According to DFT (r2SCAN), monoclinic Sr2ScSbO6 has a magnetic moment per atom of 0.0 μB/atom. According to DFT (r2SCAN), KCaGaNF in P4/nmm has a magnetic moment per atom of 0.0 μB/atom. At the DFT (r2SCAN) level, Pd2CuZn2Al in Pmc21 shows a magnetic moment per atom of 0.0 μB/atom. According to hybrid DFT (HSE06), h-BN-type MgO has a magnetic moment per atom of 0.0 μB/atom.